Calculated properties

FeGa3O6 (R3m)
functional: r2SCAN+rVV10
bulk modulus: 113 GPa

Ti2Nb3Fe10Sn5 (No. 44)
functional: r²SCAN
bulk modulus: 137 GPa

Ba6Ni3O10 (Immm)
functional: r²SCAN
bulk modulus: 93 GPa

AgFe4F14 (No. 2)
functional: r2SCAN+U
bulk modulus: 21 GPa

LiTa12O12 (No. 123)
functional: GGA-PBEsol
bulk modulus: 277 GPa

γ-Sn3N4
functional: r²SCAN
bulk modulus: 187 GPa
observed: bulk modulus = 149 GPa (γ, spinel, equation of state)

KCr2OsO6 (No. 182)
functional: r2SCAN+U
bulk modulus: 59 GPa

cubic antiperovskite Mn3AgN
functional: r²SCAN
bulk modulus: 133 GPa

Cr2MnGaC (P4/mmm)
functional: r²SCAN
bulk modulus: 117 GPa

TeO2F2 (No. 14)
functional: r2SCAN+rVV10
bulk modulus: 50 GPa

InSb (No. 51)
functional: r2SCAN+rVV10
bulk modulus: 39 GPa
observed: InSb (phase not stated): bulk modulus = 47.9 GPa (77.6 K, from single-crystal elastic constants)

RbNbO3 (No. 167)
functional: r²SCAN
bulk modulus: 74 GPa

PrH3 (No. 12)
functional: r²SCAN
bulk modulus: 77 GPa

B1 ScAs, no spin
functional: r²SCAN
bulk modulus: 92 GPa

β-V2O5
functional: r2SCAN+rVV10
bulk modulus: 65 GPa
observed: V2O5 (Pmmn): bulk modulus = 50 GPa

beta-TeO2
functional: r²SCAN
bulk modulus: 28 GPa
observed: bulk modulus = 51.3 GPa (orthorhombic)

AgTaS3 (No. 63)
functional: r2SCAN+rVV10
bulk modulus: 98 GPa

YCo (No. 141)
functional: r²SCAN
bulk modulus: 65 GPa

AlGeSe (No. 186)
functional: r2SCAN+rVV10
bulk modulus: 37 GPa

Ni6CuGa (No. 123)
functional: r²SCAN
bulk modulus: 203 GPa

CsCuHfS3 (No. 63)
functional: r²SCAN
bulk modulus: 45 GPa

Pa2IrAl3 (No. 194)
functional: r²SCAN
bulk modulus: 133 GPa

MnCoGa (No. 164)
functional: r²SCAN
bulk modulus: 128 GPa

SmMo2Fe10 (No. 71)
functional: r²SCAN
bulk modulus: 154 GPa